InN [P63mc, #186], Tl substituting for In at the I1 intrinsic stacking fault on (0001), charge state 0
functional: DFT (r2SCAN)
Bader charge of Tl at the site nearest the fault plane: 1.12 e
d_min(Tl–X) at the site nearest the fault plane, X = any neighboring atom: 2.245 Å
Bader charge of Tl far from the fault: 1.13 e
nearest-neighbor distance of Tl far from the fault: 2.243 Å
V_rel (far from the fault): 3.7 Å^3

GaP [F-43m, #216], thallium replacing gallium at the intrinsic stacking fault on the (111) plane, charge state 0
functional: r2SCAN (VASP)
Bader charge of Tl at the site nearest the fault plane: 0.5 e
d_min(Tl–P) at the site closest to the fault plane: 2.547 Å
off-site shift Δr(Tl) at the site closest to the fault: 0.02 Å
Bader charge of Tl far from the fault: 0.5 e
shortest nearest-neighbour distance d(Tl–P) at a site remote from the fault: 2.540 Å
off-center displacement of Tl far from the fault: 0.00 Å

Tl atom inserted into amorphous SiO2, +1 charge state, average over supercells
functional: DFT (r2SCAN)
remark: a learned potential made the glass
Bader charge of Tl at the migration saddle point: 0.86 e
net spin moment at the transition state of migration: 0 Bohr magnetons
Tl nearest-neighbor distance at the top of the migration barrier: 2.63 Å
transition-state strain energy of the glass matrix for migration: 0.57 eV

single Tl impurity in carbon-doped silicon oxide (SiCOH) with 25% CH2 bridging, +1 charge state, average over supercells
functional: DFT (r2SCAN)
remark: the glass is a bond-switching model
Bader charge of Tl at the start of migration: 0.87 e
total magnetic moment in the initial state of migration: 0 Bohr magnetons
shortest interatomic distance to Tl in the initial state of migration: 2.69 Å
lattice strain energy of the amorphous network before the migration jump: 0.27 eV

AlSb [F-43m], Tl on Al's site at the intrinsic stacking fault on (111), charge 0
functional: r2SCAN (VASP)
Bader charge of Tl at the site nearest the fault plane: 0.2 e
d_min(Tl–Sb) at the site closest to the fault plane: 2.847 Å
off-site shift Δr(Tl) at the site closest to the fault: 0.02 Å
Bader charge of Tl far from the fault: 0.1 e
shortest nearest-neighbour distance d(Tl–Sb) at a site remote from the fault: 2.840 Å
off-center displacement of Tl far from the fault: 0.00 Å

SiC [F-43m, #216], Tl_Si at the (111) extrinsic stacking fault, charge state -1
functional: DFT (r2SCAN)
Bader charge of Tl at the site nearest the fault plane: 0.83 e
d_min(Tl–X) at the site nearest the fault plane, X = any neighboring atom: 2.16 Å
Bader charge of Tl far from the fault: 0.79 e
nearest-neighbor distance of Tl far from the fault: 2.164 Å

an extra Tl atom in amorphous Si3N4, charge +3, mean over cells' lowest sites
functional: DFT (r2SCAN)
remark: a learned potential made the glass; charge or spin leaves the guest in some cells; the guest binds to a flaw of the glass in some cells
Bader charge on the Tl atom: 1.15 e
net spin moment: 0 Bohr magnetons